* Cu2ThTi2O7 (C2/m): r2SCAN electronic contribution to the dielectric constant from r2SCAN 6.02
* CsAgHfSe3 (P21/m): r2SCAN electronic contribution to the dielectric constant from r2SCAN 6.42
* Ti2Ir2SnTe (I-42d): r2SCAN electronic contribution to the dielectric constant from r2SCAN 17.05
* rock-salt MgSe (Fm-3m): r2SCAN electronic contribution to the dielectric constant from r2SCAN 5.76 [lab value: electronic permittivity 5.9 (rock salt)]
* Li4CaO3 (R-3m): r2SCAN electronic contribution to the dielectric constant from r2SCAN 3.00
* NaSiB6 (Cmce): r2SCAN electronic contribution to the dielectric constant from r2SCAN 7.59
* In2GeTe6 (C2/c): r2SCAN electronic contribution to the dielectric constant from r2SCAN 11.03
* DyTm3O6 (Ibca): r2SCAN electronic contribution to the dielectric constant from r2SCAN 3.74